Simulation summary

formula  space group  case  theory  remark  result  measured
Fe₂Ni₃Co₅  No. 38  constrained to the Co₅Ni₃Pt₂ lattice  PBEsol  -  density of states within about 0.2 eV of the Fermi level 1.058 states/eV per atom; spin polarisation near the Fermi level -65.88 %; largest spin moment on one atom 2.639 μB  -
Au₄PdU  No. 216  -  LDA  -  density of states within about 0.2 eV of the Fermi level 3.068 states/eV per atom  -
Ag₂CaSi₂  No. 139  -  rVV10  -  density of states within about 0.2 eV of the Fermi level 0.282 states/eV per atom  -
hcp Li  No. 194  -  HSE12s  -  density of states within about 0.2 eV of the Fermi level 0.436 states/eV per atom; mean Fermi velocity 9.071 10⁵ m/s; shear modulus (Hill average) 5.58 GPa; Young's modulus (Hill average) 14.67 GPa; elastic constant C11 23.12 GPa; elastic constant C12 12.77 GPa  Li (bcc, Im-3m): Young's modulus 11.7 GPa; Li (β (bcc, A2), Im-3m): shear modulus 4.2 GPa
ReUB₃  No. 194  uniaxial [112̄0] strain of +1.6%  r2SCAN  -  density of states within about 0.2 eV of the Fermi level 0.688 states/eV per atom; energy relative to the unstrained cell 4.718 meV/atom; uniaxial stress, positive in tension 7.992 GPa  -
Bi₂AsS  No. 166  -  LDA  -  density of states within about 0.2 eV of the Fermi level 0.505 states/eV per atom; mean Fermi velocity 8.525 10⁵ m/s  -
AlPd₂Ti  No. 194  -  MS-B86bl  -  density of states within about 0.2 eV of the Fermi level 0.674 states/eV per atom  -
AlTiBr₆  No. 148  -  r²SCAN+D3(BJ)  doubtful: the run may have ended in a false, metastable or unconverged electronic or spin state  density of states within about 0.2 eV of the Fermi level 0.535 states/eV per atom  -
Ga₅FeTa  No. 123  ε_biax = -2.25% in the (001) plane  LDA  doubtful: the k-mesh, or the interpolation on it, may be too coarse  density of states within about 0.2 eV of the Fermi level 0.432 states/eV per atom  -
NiPdPt₂Co₂  No. 99  -  BLYP  -  density of states within about 0.2 eV of the Fermi level 1.081 states/eV per atom; spin polarisation near the Fermi level -63.96 %; largest spin moment on one atom 1.851 μB  -
rhombohedral Bi  R-3m  -1% biaxial strain in the (10-10) plane  HSE06  -  density of states within about 0.2 eV of the Fermi level 0.045 states/eV per atom  -
HfMo8  I4/mmm  -  r2SCAN  -  density of states within about 0.2 eV of the Fermi level 0.478 states/eV per atom; shear modulus (Hill average) 114.3 GPa; Young's modulus (Hill average) 296.8 GPa; elastic constant C11 433.3 GPa; elastic constant C12 152.6 GPa; elastic constant C13 144.1 GPa  -
Nb₄Ta₅  No. 69  -  HSE06  -  density of states within about 0.2 eV of the Fermi level 1.033 states/eV per atom  -
Al₂NiCo₃  No. 8  ε_biax = +0.8% in the (100) plane  HSE06  -  density of states within about 0.2 eV of the Fermi level 0.252 states/eV per atom; spin polarisation near the Fermi level -15.02 %; largest spin moment on one atom 1.793 μB  -
Ni2AgSn  F-43m  -  LAK  -  density of states within about 0.2 eV of the Fermi level 0.576 states/eV per atom; mean Fermi velocity 6.174 10⁵ m/s  -
PdZrSc₂  No. 123  -  optB86b-vdW  -  density of states within about 0.2 eV of the Fermi level 1.155 states/eV per atom; mean Fermi velocity 2.927 10⁵ m/s  -